First-principles data

Calculations on neutral V_Cd in MnCdS2 in R3m (28-atom host supercell, chemical potentials taken from the elemental phases) with DFT (PBE) (remark: doubtful: it includes the strain energy of another functional's geometry) yield an energy of formation of 1.91 eV.